Simulation summary

Task: estimate the HSE06 result for LiGd4AuO8 [Cmmm].
Answer: theoretical direct gap Eg^dir 3.63 eV and theoretical SOC-corrected band gap 3.64 eV

Task: estimate the HSE06 result for La3NOS2 [C2/m, monoclinic].
Answer: theoretical direct gap Eg^dir 2.92 eV and theoretical SOC-corrected band gap 2.91 eV

Q: What does HSE06 give for Cr2CsO8Th [P-1, triclinic]?
A: The theoretical direct gap Eg^dir is 2.00 eV and the theoretical SOC-corrected band gap is 1.96 eV.

Task: estimate the HSE06 result for Nb2O6Pd [C2/c, monoclinic].
Answer: theoretical direct gap Eg^dir 2.79 eV and theoretical SOC-corrected band gap 2.61 eV

Q: What does r2SCAN give for CaMgGe2S6 [C2/c]?
A: The theoretical direct gap Eg^dir is 1.83 eV.

Task: estimate the HSE06 result for Ca2O8Pd3 [R-3m, rhombohedral].
Answer: theoretical direct gap Eg^dir 2.82 eV and theoretical SOC-corrected band gap 2.79 eV

Task: estimate the HSE06 result for Cs2CaVBr6 [R-3m].
Answer: theoretical direct gap Eg^dir 4.13 eV

Task: estimate the HSE06 result for CdS2Zn [Pna21, orthorhombic].
Answer: theoretical direct gap Eg^dir 2.69 eV and theoretical SOC-corrected band gap 2.68 eV

Task: estimate the HSE06 result for GdKS4Si [P21, monoclinic].
Answer: theoretical direct gap Eg^dir 3.85 eV

Q: What does HSE06 give for NaO12P4Sm [P21/c, monoclinic] (remark: 4f levels left out)?
A: The theoretical direct gap Eg^dir is 7.70 eV.

Q: What does HSE06 give for O14P5Yb [C2/c, monoclinic]?
A: The theoretical direct gap Eg^dir is 5.02 eV.

Q: What does HSE06 give for AgK5O2Te [P4/mmm, tetragonal]?
A: The theoretical direct gap Eg^dir is 2.83 eV, the theoretical SOC-corrected band gap is 2.49 eV and the theoretical smallest same-k valence-to-conduction gap with SOC is 2.66 eV.